DFT results

| Compound | Symmetry | System | Method | Result |
|---|---|---|---|---|
| D024 TiPd3 | P63/mmc | (0001) surface, 4.5 Å film | PBE | DOS near E$_F$ (about ±0.2 eV) 0.949 states/eV per atom |
| ordered AlAs$_{0.25}$P$_{0.75}$ | No. 215 | - | PBEsol | calculated E$_g$ 1.1 eV |